Calculated properties

Mg2SnSiO6 (space group R3)
functional: RPBE
remark: doubtful: it includes the strain energy of another functional's geometry
formation energy referenced to the R-3 phases of MgSiO3 and MgSnO3: 33.34 meV atom⁻¹